Calculations on substitutional indium on the scandium site in wolframite-type NbScO4 (1 in every 4 substituted) with PBEsol+DMFT yield a largest long-lived d-shell local moment in the paramagnetic state of 0.035 μB and a largest unscreened (instantaneous) d-shell local moment of 1.352 μB.